| Crystal | Space group | System | Method | Remark | Result |
|---|---|---|---|---|---|
| cubic Si (elemental silicon) | Fd-3m, cubic | interstitial Au at the extrinsic stacking fault on (111), net charge +1, measured from its minimum-energy position in the bulk | r2SCAN (VASP) | not checked against measurements | segregation energy at a site with 4 silicon neighbours, 12.9 Å from the fault centre 0.175 eV; segregation energy at a site with 10 silicon neighbours, 15.4 Å from the fault centre 0.176 eV |
| Al atom replacing Ni at the coincident-lattice interface between orthorhombic Pnma NiSi(010) and two graphene layers | - | 1 solute per 1.13 nm², 4:21 surface-cell coincidence, twist 12.6°, graphene strain 2.4% and 1% | rev-vdW-DF2 | the same calculation in r2SCAN missed its lab check; an idealized interface, with no sites tried inside the graphene | Rice-Wang strengthening energy per solute atom (positive = strengthening, negative = embrittling), solute remaining on the NiSi surface -0.07 eV |
| pristine monoclinic HfO2(-111) | - | one impact of a neutral 25 eV O atom, incidence along the surface normal, impact parameter 0.80 Å with respect to O at 1.2 Å depth and 1.59 Å with respect to Hf at 1.2 Å depth, surface temperature 0 K, depth counted downward from the top host atom | r2SCAN molecular dynamics | one trajectory, not a mean | kinetic energy carried by the projectile 0.5 fs into the trajectory 25.08 eV; kinetic energy carried by the projectile 4.1 fs into the trajectory 25.20 eV; kinetic energy carried by the projectile 7.7 fs into the trajectory 25.40 eV; kinetic energy carried by the projectile 11.3 fs into the trajectory 25.46 eV; kinetic energy carried by the projectile 15 fs into the trajectory 25.16 eV; kinetic energy carried by the projectile 18.7 fs into the trajectory 17.04 eV |
| amorphous oxide of In and Zn in the atomic ratio 1:3 | - | O atom (neighbours Zn at 1.91 Å (which has 4 O), Zn at 2.02 Å (5 O), In at 2.07 Å (3 O); 3.0 Å from the defect) at an O vacancy holding one H (charge -1; as H on metal; the missing O was bonded to 3 In and 1 Zn; nearest metals Zn at 1.8 Å, In at 1.9 Å, Zn at 2.0 Å, In at 2.8 Å and In at 3.7 Å) | r2SCAN ΔSCF | not checked against measurements; a learned potential made the glass; it may ionize in a larger cell; metals trap two of the electrons, and in HSE06 such forms are almost never as stable as charge +1; includes a lasting rearrangement of the glass; without the cell's charged background, about 0.2 eV higher per unit of positive charge | XPS chemical shift ΔEb of the O 1s level relative to its mean in the defect-free film -1.67 eV |
| hydroxylated α-cristobalite SiO2(101) (single silanols, 4.9 OH/nm²) | - | band of the O-H stretch of weakly hydrogen-bonded OH bonded to Si (the higher in wavenumber of 2 such; one mode per cell) at the reacting site before the step O-HfBr3* + NH3 → O-HfBr2(NH2)* + HBr (earlier: HfBr4 binds at O-H and loses Br as HBr), computational cell 1.6 nm² in area | r2SCAN+rVV10 | not checked against measurements | IIR per cell (E ⊥ surface) 2.5 km/mol |
| pristine Pd(111) | - | C atom (bonded to H and 2 C, and to Pd of the surface; one of 5 alike) of intact adsorbed aniline, surface concentration Γ = 0.95 nm⁻² | r2SCAN ΔSCF on r2SCAN+rVV10 geometries | not checked against measurements | core-level C 1s binding-energy shift (relative to C bonded to H and 2 C in gaseous aniline, a mean over 5 such atoms, after adding the adsorbate-free surface's work function) -0.33 eV; initial-state part of the C 1s shift (relative to C bonded to H and 2 C in gaseous aniline, a mean over 5 such atoms, after adding the adsorbate-free surface's work function) 2.49 eV; final-state (screening) part of the C 1s shift (relative to C bonded to H and 2 C in gaseous aniline, a mean over 5 such atoms, after adding the adsorbate-free surface's work function) -2.82 eV |
| bare GaN(10-10) | - | F atom (bonded to Xe) of intact adsorbed XeF2, coverage 1.01 per nm² | r2SCAN on r2SCAN+rVV10 geometries | at best metastable, as a reacted form is lower; less sure, as electrons probably drifted into a level that the hole pulls down | Bader charge of F with the core hole (hole charge included) 0.01 e; extra electrons in the adsorbate's Bader volumes with the core hole relative to the ground state (overestimate of charge transfer) 0.77 |
| reaction HCOOH* → HCO* + OH* on Ru(0001) precovered with 3.1 Me-amd per nm² | - | 1.59 nm² cell, Me-amd: N,N'-dimethylacetamidinate | harmonic transition-state theory on r2SCAN+rVV10//rev-vdW-DF2 | the same calculation in rev-vdW-DF2 missed its lab check on clean surfaces' barriers; any barrier to entering the layer is left out | log₁₀ of the reaction probability per gas-surface collision at 300 °C, without blocking by the layer -2.3 |
| bare Ge(100), with buckled dimers (p(2×2)) | - | N atom (bonded to 2 H and N) of intact adsorbed N2H4, coverage 0.78 per nm² | HSE06 ΔSCF on r2SCAN+rVV10 geometries | less sure, as electrons probably drifted into a level that the hole pulls down | N 1s binding energy (referenced to the vacuum level of the adsorbate-free surface, calibrated to one measured line) 405.42 eV |
| cuprite (red copper oxide) | - | niobium at the copper position, optimal growth conditions for doping, Nb at -6.19 eV and Cu at 0 eV on a chemical-potential scale where the pure elements are 0 | r2SCAN with HSE06 band edges | not checked against measurements | formation energy E_f of the defect with charge 0 for a Fermi level at the top of the valence band 6.25 eV; formation energy E_f of the defect with charge -1 for a Fermi level at the top of the valence band 8.05 eV; formation energy E_f of the defect with charge -2 for a Fermi level at the top of the valence band 9.99 eV; formation energy with the Fermi level at midgap 6.25 eV |
| rhombohedral ZnInGaO4 (IGZO) | R3m, rhombohedral | zirconium at the zinc position, ordered model, q = +2, n_def = 1×10²⁰ cm⁻³, without phonon-carrier scattering | r2SCAN + T-matrix and Boltzmann transport | this method missed its lab check on dopants that give free carriers; the real, disordered material conducts heat much less well | mode-averaged phonon scattering rate at 1.5 THz due solely to defect-induced mass disorder 0.11 ns⁻¹ |
| hydroxylated wz-ZnO(0001) (5.6 μ-OH nm⁻²) | - | surface Zn atom (bonded to 3 O, and to S of the adsorbate; 1.3 Å below the adsorbate-free surface's top heavy atom) beside intact adsorbed EtSH, surface concentration Γ = 0.92 nm⁻² | PBEsol ΔSCF on r2SCAN+rVV10 geometries | its lab check passed, but had no case like this; the slab has an unscreened polarization field; the slab's own field lowers the top's lines by roughly 0.2 eV against the substrate's; at best metastable, as a reacted form is lower; a bond of the surface opens | XPS chemical shift of Zn 2p3/2 from the substrate component 0.37 eV |
| interstitial O atom in the vicinity of the a-SiO2/a-InGaZnO4 interface | - | d = 3.7 Å from interface 1 into a-InGaZnO4, bonding: 1 O (q = +2), 2 Ga + 1 In (q = -2) | HSE06 | one site in one model; its depth differs with its charge | net magnetic moment (spin only) in charge state +1 1 μ_B; distance from the O atom to its nearest bonded neighbour, O, charge state +1 1.306 Å; partial charge of the oxygen atom from intrinsic atomic orbitals, charge state +1 -0.22 e; largest Hirshfeld-projected spin on any one atom, an O atom, charge state +1 0.59 μ_B |
| clean Si(001)-2x1 | - | reaction SnH4(g) → SnH3* + H* (dissociative adsorption) at the two atoms of one dimer (bare Ge and bare Ge), slab model with a 2.36 nm² lateral cell | r2SCAN+rVV10 | this method missed its lab check on barriers | ΔE‡ (from the adsorbed state) 0.24 eV |
| pristine Cu(100) | - | ordered monolayer of the carboxylic acid C13H10O2 (R-COOH → RCOO* + ½ H2, R = biphenyl-4-yl) | rev-vdW-DF2 | this kind of calculation missed its lab check | most favourable monolayer density in terms of energy per molecule (of 3.94, 4.51 and 5.26) 4.51 molecules/nm² |
| monoclinic ZrO2 | P21/c | Hf on Zr's site next to Ti on Zr's site, charge -1, spin 1/2, about C1 symmetry, nucleus: Hf with 7 O at 2.07 to 2.26 Å, part of the defect, 3.43 Å from the atom with the most spin | DD-PBE0 on HSE06 geometries | - | spin density integrated over the atom's Voronoi cell 0.000 electrons |
| α-aluminum(III) oxide | R-3c, rhombohedral | interstitial rhodium atom, charge +2, spin 1/2, about Ci symmetry, nucleus: O with 4 Al at 1.90 to 2.10 Å and 1 Rh at 2.01 Å, 2.01 Å from the atom with the most spin, mean of 4 alike | PBEsol on HSE06 geometries | - | Fermi contact hyperfine coupling a_iso of ¹⁷O -10.0 MHz; electron–nuclear dipolar coupling constant T for ¹⁷O (A∥ = A_iso + 2T) -3.05 MHz; nuclear quadrupole coupling constant of ¹⁷O -3.50 MHz; spin density integrated over the atom's Voronoi cell 0.013 electrons |
| orthorhombic ordered Mg0.5Zn0.5O | Pmc21, orthorhombic | interstitial nickel atom, alloy with ordered site occupancies | HSE06 | - | dNN(Ni–O) at q = +2 2.06 Å; dNN(Ni–O) at q = +1 1.82 Å; dNN(Ni–O) at q = 0 1.83 Å |
| MoF6 on Si-terminated tetragonal MoSi2(112) with 14.5 preadsorbed F atoms per nm² | - | slab area 1.24 × 10⁻¹⁴ cm² per cell | RPBE//rev-vdW-DF2 | the same calculation in rev-vdW-DF2 missed its lab check on clean surfaces; the surface itself rearranges; the layer rearranges into a lower form than its reference; it may split as it lands; a ligand has nearly left the adsorbed molecule; the layer has a lower arrangement that the search missed; may include a further rebuilding of the surface | shift in adsorption energy vs. the clean surface (positive if weaker) 2.25 eV |
| interstitial O atom in the vicinity of the a-Al2O3/a-InGaZnO4 interface | - | 0.5 Å inward from interface 2 in amorphous InGaZnO4, bonded to 1 O + 1 Zn at q = +2 and to 1 Al + 2 In + 1 Zn at q = -2 | TASK | one site in one model; shallow levels aren't counted; includes a wider rearrangement of the stack; its depth differs with its charge | stable charge state q at EF = EV (amorphous InGaZnO4) 1 e; equilibrium charge state at EF = EC in a-InGaZnO4 -2 e |
| amorphous In-Ga-Zn-O (In:Ga:Zn = 10:1:1) | - | O atom (bonded to 3 In; 3.02 Å from the defect) at an O vacancy (charge +2; the missing O was bonded to 3 In; nearest metals In at 1.8 Å, In at 2.4 Å, In at 2.5 Å, In at 3.2 Å and In at 3.3 Å) | LAK on r2SCAN geometries | such values missed their lab check; a learned potential made the glass | ¹⁷O quadrupolar coupling constant C_Q 4.20 MHz |
| decomposition of HCHO* to HCO* + H* on the (110) surface of molybdenum precovered with ethylbenzene at 1.7 molecules per square nanometer | - | 1.75 nm² cell, PhEt: ethylbenzene | rev-vdW-DF2 | this method missed its lab check on clean surfaces' barriers; the search may have missed a lower arrangement of the layer; the clean surface's cell may differ in width | TS energy shift, covered minus clean surface, gas-referenced 0.00 eV |
| bixbyite In2O3 | Ia-3 | Ga on In's site next to a vacancy of In, on the In site with 6 O neighbours at a mean 2.19 Å and the In site with 6 O neighbours at a mean 2.19 Å, net spin 1 μB at charge -2 and 0 μB at charge -3, in a metastable form at charge -3 | HISS | one charge is never the lowest (negative U); such values missed their lab check | E_rel (q = -2, from the q = -3 geometry) 1.45 eV; dimensionless Huang–Rhys coupling constant S for the defect relaxing in charge state -2 from its charge -3 geometry 49; effective harmonic phonon energy of the q = -2 potential energy curve in the -2/-3 configuration coordinate diagram 27 meV; E_rel (q = -3, from the q = -2 geometry) 1.50 eV; dimensionless Huang–Rhys coupling constant S for the defect relaxing in charge state -3 from its charge -2 geometry 47; effective harmonic phonon energy of the q = -3 potential energy curve in the -2/-3 configuration coordinate diagram 29 meV |
| a single Cu adatom at a close-packed step of V(110) | - | - | RPBE | the same calculation in r2SCAN+rVV10 missed its lab check on metal adatoms; the program warned about an electronic state | energy change on adsorbing a free atom at the step's foot (negative if bound) -3.397 eV |